rev-vdW-DF2 predicts that K4 Pb1 Se2 Sn1 Te2 (Pm) (remark: doubtful: it includes the strain energy of another functional's geometry) has an alloy formation enthalpy from the P21/m parent compounds K₂PbSeTe and K₂SnSeTe of -0.169 meV per atom.